Calculated properties

With r²SCAN, we obtain for the C_i–Cl_Mo defect pair in cubic Mo [Im-3m] (108-site supercell, pair distance 3.83 Å, no shared host neighbors, C coordinated to 6 Mo) a change in the relaxation volume on pairing of 0.1 Å³, a largest displacement of a host atom of 0.39 Å, a Bader charge of C of -1.50 e, a shortest C-Mo distance of 1.94 Å, a Bader charge of Cl of -0.79 e and a shortest Cl-Mo distance of 2.50 Å.
Calculations on Ir on Ga's site in zinc-blende GaP [F-43m] (net spin 3 μB at charge -1 and 2 μB at charge -2) with DD-r2SCAN (remark: the spin is unsure; such values missed their lab check) yield an emission width at 0 K (electron capture at charge -1) of 0.14 eV and an emission width at 0 K (hole capture at charge -2) of 0.15 eV.